{"formula": "PrNiGa2", "sg": "Cmmm", "xc": "r2SCAN", "bandwidth of hyperbolic dispersion [eV]": 0.00, "mean imaginary part of the interband dielectric function from 800 to 2500 nm": 26}
{"formula": "C16H10N2OS", "sg": "P-1", "xc": "r2SCAN+rVV10", "nitrogen 2p occupation number per atom": 3.3, "N 2p-band center vs. VBM (occupied states) [eV]": -4.06, "sulfur 3p occupation number per atom": 3.9, "S 3p-band center vs. VBM (occupied states) [eV]": -3.49}
{"formula": "La2Cu3Ga", "sg": "Imm2", "xc": "r2SCAN", "average Bader volume per La atom [Å^3]": 23.5, "average Bader volume per Cu atom [Å^3]": 20.2, "average Bader volume per Ga atom [Å^3]": 22.5}
{"formula": "calcite calcium carbonate", "sg": "R-3c", "xc": "HSE06", "computed lowest direct bandgap [eV]": 7.32, "computed band gap including spin-orbit coupling [eV]": 7.13}
{"formula": "RbLiZrS3", "sg": "Cmcm", "xc": "r2SCAN", "density of states effective mass for electrons [m₀]": 1.8, "effective DOS Nc (T = 300 K) [cm⁻³]": 6.1e+19, "energy of the next conduction band above the lowest one [eV]": 0.87, "mh* [m₀]": 0.62, "hole density-of-states effective mass [m₀]": 1.0, "effective density of states in the valence band at 300 K [cm⁻³]": 2.6e+19}
{"formula": "Y6Pd5Cu", "sg": "Cmmm", "xc": "r2SCAN", "K0 [GPa]": 92}
{"formula": "FrMgBr3", "sg": "P63/mmc", "xc": "r2SCAN+rVV10", "zz component of the Fr electric-field-gradient tensor in its principal axis system [×10²¹ V/m²]": 7.70, "EFG asymmetry parameter η at the Fr site": 0.00, "zz component of the Mg electric-field-gradient tensor in its principal axis system [×10²¹ V/m²]": -0.16, "EFG asymmetry parameter η at the Mg site": 0.00, "magnitude of CQ(Mg) [MHz]": 0.770, "highest Mg NQR frequency [MHz]": 0.231}
{"formula": "MgTiIrIn", "sg": "P4mm", "xc": "r2SCAN", "total magnetic moment per atom [Bohr magnetons per atom]": 0.00}
{"formula": "SrCaSn2", "sg": "P4/mmm", "xc": "r2SCAN", "density of states at the Fermi level with spin-orbit coupling [per eV per atom]": 0.28}
{"formula": "Zr3Pd2In", "sg": "P4/mmm", "xc": "r2SCAN", "ε′(633 nm)": -4.6, "ε″(633 nm)": 16}
{"formula": "Cs2NaYCl6", "sg": "Fm-3m", "xc": "HSE06", "computed band-gap energy [eV]": 6.51}
{"formula": "BaAl4O7", "sg": "Pnma", "xc": "r2SCAN", "formation energy relative to the convex hull [meV per atom]": 40, "cohesive energy [eV atom⁻¹]": 6.31, "crystal density [g/cm³]": 3.66}
{"formula": "Zr3Rh2PdIn2Al", "sg": "Amm2", "xc": "r2SCAN", "interband contribution to ε2 at 3 eV": 15, "interband contribution to ε2 at 5 eV": 10}
{"formula": "MgRuIn", "sg": "Cmcm", "xc": "r2SCAN", "plasma frequency [eV]": 3.47, "square root of the mean-square Fermi velocity [×10⁵ m/s]": 4.34, "resistivity–mean free path product (ρλ) [×10⁻¹⁶ Ω m²]": 19.1, "minimum plasma frequency [eV]": 3.04, "maximum plasma frequency [eV]": 3.69, "resistivity scaling figure of merit ρλ for the best axis [×10⁻¹⁶ Ω m²]": 16.9}
{"formula": "CrMnPd14", "sg": "P4/mmm", "xc": "r2SCAN", "computed band-gap energy [eV]": 0.00}
{"formula": "Y6As2Te3Se", "sg": "C2/m", "xc": "r2SCAN+rVV10", "plasma frequency [eV]": 3.37, "square root of the mean-square Fermi velocity [×10⁵ m/s]": 5.65, "resistivity–mean free path product (ρλ) [×10⁻¹⁶ Ω m²]": 25.6, "minimum plasma frequency [eV]": 2.64, "maximum plasma frequency [eV]": 3.76, "resistivity scaling figure of merit ρλ for the best axis [×10⁻¹⁶ Ω m²]": 21.1}
{"formula": "platinum(II) sulfate", "sg": "C2/c", "xc": "r2SCAN", "platinum 5d occupation number per atom": 8.4, "Pt 5d-band center vs. VBM (occupied states) [eV]": -1.36, "sulfur 3p occupation number per atom": 1.2, "S 3p-band center vs. VBM (occupied states) [eV]": -8.28, "oxygen 2p occupation number per atom": 4.8, "O 2p-band center vs. VBM (occupied states) [eV]": -5.16}
{"formula": "Mg2AgAl", "sg": "Cmcm", "xc": "r2SCAN", "ε′(633 nm)": -25, "ε″(633 nm)": 30}
{"formula": "Mn(PO4)F", "sg": "P-1", "xc": "r2SCAN+U", "K0 [GPa]": 81}
{"formula": "CsPdH", "sg": "Cmcm", "xc": "r2SCAN+rVV10", "electron effective mass along [100] [m₀]": 0.60, "me*[010] [m₀]": 0.64, "electron effective mass along c [m₀]": 2.3}
{"formula": "NiPtGa4", "sg": "P4/mmm", "xc": "r2SCAN", "average QTAIM charge of Ni [e]": -0.69, "average QTAIM charge of Pt [e]": -1.31, "average QTAIM charge of Ga [e]": 0.50}
{"formula": "Mo3CoB3", "sg": "Cmcm", "xc": "r2SCAN", "volume-normalized absorption cross section of a small nanosphere in water (400–700 nm) [μm²/μm³]": 12, "volume-normalized absorption cross section of a small nanosphere in water (700–1350 nm) [μm²/μm³]": 3.6}
{"formula": "HfH2Te", "sg": "R3m", "xc": "r2SCAN", "minimum hafnium–hydrogen bond distance d_min [Å]": 2.08, "shortest H–H distance [Å]": 2.12, "minimum hydrogen–tellurium bond distance d_min [Å]": 2.70}
{"formula": "Mn2Sb3", "sg": "R-3c", "xc": "r2SCAN", "zz component of the Mn electric-field-gradient tensor in its principal axis system [×10²¹ V/m²]": -0.48, "EFG asymmetry parameter η at the Mn site": 0.00, "magnitude of CQ(Mn) [MHz]": 3.86, "highest Mn NQR frequency [MHz]": 1.16, "zz component of the Sb electric-field-gradient tensor in its principal axis system [×10²¹ V/m²]": 24.2, "EFG asymmetry parameter η at the Sb site": 0.26}